First-principles data

We ran RPBE on Mg substituting for Ti at the (011) twin boundary in C54 TiSi2 (0.88 solute atoms per nm², with a the shortest axis and c the longest) (remark: not checked against measurements) and found that its segregation energy relative to the equivalent site in bulk TiSi2 (negative if bound), most stable site is -0.64 eV.